Computed values

Q: What does PBEsol give for a (001)-oriented AuO2 surface (I4_1/amd, No. 141) (d_slab = 4.7 Å)?
A: The mean nearest-neighbour distance is 2.112 Å, the vertical distance between the film's topmost and bottommost nuclei is 3.385 Å and the closest atom–atom distance is 2.106 Å.

Q: What does PBEsol give for a (11-20) thin film of TiS (≈11 Å thick, S → Te substitution at the outermost S sites)?
A: The mean nearest-neighbour distance is 2.469 Å, the z_max − z_min of the atomic positions is 10.89 Å and the nearest-neighbor distance between a substituted site and the rest of the film is 2.773 Å.